Simulation summary

| Crystal | Theory | Remark | Rate per path of descending the step by exchange (25 °C) [s⁻¹] | Rate per path of descending the step by exchange (100 °C) [s⁻¹] | Rate per path of descending the step by exchange (250 °C) [s⁻¹] | Rate per path of descending the step by exchange (400 °C) [s⁻¹] |
|---|---|---|---|---|---|---|
| a single Co adatom at a B step (with a triangular microfacet) of Ir(111) | transition-state theory on r2SCAN+rVV10 | this method missed its lab check on barriers; the prefactor is assumed, and may be tenfold off | 0.17 | 75 | 75000 | 3.5e+06 |